Crystal; Space group; Method; Result
Al2WO6; P42/mnm; DFT-r2SCAN; "self-trapping energy of the electron polaron 0.27 eV; electron polaron level below the CBM 1.15 eV"
triclinic sodium pyrosulfate (Na2S2O7); P-1; DFT-r2SCAN; "self-trapping energy of the electron polaron 3.27 eV; electron polaron level below the CBM 6.18 eV"
tetragonal Na2TiGeO5; P4/nmm; DFT-r2SCAN; "self-trapping energy of the electron polaron 0.99 eV; electron polaron level below the CBM 2.11 eV; small electron polaron binding energy on a metal or metalloid site 0.99 eV"
orthorhombic RbAlTiO4; Pna21; DFT-r2SCAN; "self-trapping energy of the electron polaron 1.19 eV; electron polaron level below the CBM 2.56 eV; depth of the self-trapped electron level on Ti 2.56 eV"